Simulation summary

When ZnCrPa2O8 in C2/m is calculated with r²SCAN, the mean spins with what they induce (Cr) is 2 μB.

We ran r²SCAN on C14 W₂Ni₃Si and found that its mean spins with what they induce (Ni) is 0.51 μB.